crystal & symmetry & functional & result \\
\hline
Mg2SnGeO6 & R3 & rigid-ion Morse (force field) & elastic tensor component C$_{44}$ 57.77 GPa; polycrystalline Poisson's ratio ν (Hill average) 0.294; longitudinal wave speed c$_L$ in a polycrystal 7.188 km s⁻¹; polycrystalline transverse sound velocity 3.885 km s⁻¹; Debye temperature from elastic constants 586.5 K \\
CoPtNi$_6$ & P4/mmm, tetragonal & EAM (force field) & elastic tensor component C$_{44}$ 112.3 GPa \\